At the HSE06 hybrid DFT level, a nitrogen-site vacancy (V_N) in tetragonal Br1 N1 Th1 (No. 129) (remark: further charges may be stable) shows a (3+/2+) triple donor level above the valence band of 1.28 eV, a (3+/2+) triple donor level below the conduction band of 2.35 eV, a (2+/+) double donor level above the valence band of 2.11 eV and a (2+/+) double donor level below the conduction band of 1.52 eV. At the r2SCAN with HSE06 band edges level, fluorine replacing oxygen (F_O) in monoclinic As2 H4 N1 O7 Sc1 (No. 14) (site 4e at 0.15 0.6 0.02) (remark: The perfect crystal gains by a distortion that a defect or a carrier set off in another calculation, so it is probably unstable at 0 K, and these numbers are for the undistorted form) shows a (+/-) transition level above the valence band of 3.02 eV and a (+/-) transition level below the conduction band of 2.88 eV. At the DD-RSH-CAM level, aluminum replacing zinc (Al_Zn) in orthorhombic Mg1 S3 Zn2 (No. 44) (remark: further charges may be stable) shows a (+/-) transition level above the valence band of 4.36 eV and a (+/-) transition level below the conduction band of 0.16 eV. At the r2SCAN+rVV10 with HSE06 band edges level, a gold-site vacancy (V_Au) in orthorhombic Au1 Na2 Sb1 (No. 63) shows a (0/-) acceptor level above the valence band of 0.17 eV and a (0/-) acceptor level below the conduction band of 0.50 eV. According to HSE06 hybrid DFT, nitrogen replacing oxygen (N_O) in minrecordite CaZn(CO3)2 (remark: further charges may be stable) has a (0/-) acceptor level above the valence band of 2.86 eV and a (0/-) acceptor level below the conduction band of 3.32 eV. At the r2SCAN+rVV10 with HSE06 band edges level, magnesium replacing aluminum (Mg_Al) in tetragonal Al1 Ga2 Sb3 (No. 119) shows a (0/-) acceptor level above the valence band of 0.02 eV and a (0/-) acceptor level below the conduction band of 1.16 eV. According to r2SCAN+rVV10 with HSE06 band edges, an aluminum interstitial (Al_i) in tetragonal Al1 Br4 Cu1 (No. 112) (remark: further charges may be stable) has a (3+/+) transition level above the valence band of 0.70 eV, a (3+/+) transition level below the conduction band of 3.29 eV, a (+/0) donor level above the valence band of 2.49 eV, a (+/0) donor level below the conduction band of 1.50 eV, a (0/-) acceptor level above the valence band of 3.30 eV and a (0/-) acceptor level below the conduction band of 0.69 eV. According to HSE06 hybrid DFT, F on O's site in Ba2Y(CO3)2F3 (Pbcn) (site 8d at 0.09 0.48 0.89) (remark: further charges may be stable) has a (+/-) transition level above the valence band of 4.05 eV and a (+/-) transition level below the conduction band of 3.31 eV. According to HSE06 hybrid DFT, F on Se's site in Ag2Ga2Se3S (C2) (site 2a at 0 0.72 0) has a (+/-) transition level above the valence band of 1.49 eV and a (+/-) transition level below the conduction band of 0.15 eV. According to DD-RSH-CAM, F on Se's site in Cd3Te2Se (Cc) has a (+/-) transition level above the valence band of 1.68 eV and a (+/-) transition level below the conduction band of 0.20 eV. According to r2SCAN with HSE06 band edges, a fluorine antisite on the selenium site (F_Se) in hexagonal F1 La1 Se1 (No. 194) has a (+/0) donor level above the valence band of 2.61 eV and a (+/0) donor level below the conduction band of 0.02 eV. According to r2SCAN with HSE06 band edges, an indium-site vacancy (V_In) in garnet-type Ca3In2Si3O12 has a (2-/3-) triple acceptor level above the valence band of 2.71 eV and a (2-/3-) triple acceptor level below the conduction band of 2.96 eV. According to HSE06 hybrid DFT, a silicon-site vacancy (V_Si) in orthorhombic Ge1 Mg2 N4 Si1 (No. 31) (remark: further charges may be stable) has a (4+/3+) transition level above the valence band of 0.11 eV, a (4+/3+) transition level below the conduction band of 3.86 eV, a (3+/2+) triple donor level above the valence band of 0.30 eV, a (3+/2+) triple donor level below the conduction band of 3.67 eV, a (2+/+) double donor level above the valence band of 1.06 eV and a (2+/+) double donor level below the conduction band of 2.91 eV. At the HSE06 hybrid DFT level, an interstitial hydrogen atom (H_i) in hexagonal Li2 O2 (No. 189) (remark: further charges may be stable) shows a (+/-) transition level above the valence band of 0.71 eV and a (+/-) transition level below the conduction band of 3.52 eV. According to r2SCAN with HSE06 band edges, fluorine replacing oxygen (F_O) in zircon-type YVO4 (remark: further charges may be stable) has a (+/0) donor level above the valence band of 3.46 eV and a (+/0) donor level below the conduction band of 1.03 eV. At the r2SCAN+rVV10 with HSE06 band edges level, a cesium-site vacancy (V_Cs) in orthorhombic Cs1 Te3 Tm1 Zn1 (No. 63) (remark: 4f levels left out) shows a (0/-) acceptor level above the valence band of 0.05 eV and a (0/-) acceptor level below the conduction band of 2.04 eV. According to r2SCAN meta-GGA, a fluorine–hydrogen defect pair (F_i–H_i) in alpha-GaN (remark: F_i–H_i(+2) can rearrange into a lower defect; F_i–H_i can rearrange into a lower defect) has a (2+/+) double donor level above the valence band of -0.70 eV. At the r2SCAN+rVV10 with HSE06 band edges level, a potassium antisite on the dysprosium site (K_Dy) in rhombohedral Dy1 K1 S2 (No. 166) (remark: further charges may be stable; 4f levels left out) shows a (-/2-) double acceptor level above the valence band of 0.95 eV and a (-/2-) double acceptor level below the conduction band of 2.27 eV. At the HSE06 hybrid DFT level, oxygen replacing arsenic (O_As) in cubic As2 Mg3 (No. 206) (site 24d at 0.27 0 0.25) shows a (+/0) donor level above the valence band of 1.63 eV, a (+/0) donor level below the conduction band of 0.42 eV, a (0/-) acceptor level above the valence band of 1.72 eV and a (0/-) acceptor level below the conduction band of 0.33 eV. According to HSE06 hybrid DFT, a fluorine–niobium defect pair (F_O–Nb_Ti) in rutile (TiO2) (remark: sensitive to the host's soft mode) has a (2+/+) double donor level above the valence band of 3.04 eV, a (2+/+) double donor level below the conduction band of 0.34 eV, a (+/0) donor level above the valence band of 3.18 eV and a (+/0) donor level below the conduction band of 0.20 eV. According to HSE06 hybrid DFT, a titanium–vacancy defect pair (Ti_Hf–V_O) in baddeleyite-type HfO2 has a (2+/+) double donor level above the valence band of 3.08 eV, a (2+/+) double donor level below the conduction band of 2.61 eV, a (+/0) donor level above the valence band of 4.17 eV, a (+/0) donor level below the conduction band of 1.52 eV, a (0/-) acceptor level above the valence band of 4.48 eV and a (0/-) acceptor level below the conduction band of 1.21 eV. According to DD-RSH-CAM, interstitial H in Mg2GeO4 (Imma) has a (+/-) transition level above the valence band of 5.91 eV and a (+/-) transition level below the conduction band of 1.00 eV. At the HSE06 hybrid DFT level, nitrogen replacing oxygen (N_O) in triclinic Ba1 O7 S2 (No. 2) (site 2i at 0.17 0.52 0.83) shows a (+/0) donor level above the valence band of 0.51 eV, a (+/0) donor level below the conduction band of 6.52 eV, a (0/-) acceptor level above the valence band of 2.41 eV and a (0/-) acceptor level below the conduction band of 4.61 eV. According to HSE06 hybrid DFT, interstitial O in rutile SnO2 (P42/mnm) has a (2+/+) double donor level above the valence band of 0.38 eV, a (2+/+) double donor level below the conduction band of 2.46 eV, a (+/0) donor level above the valence band of 0.74 eV and a (+/0) donor level below the conduction band of 2.10 eV.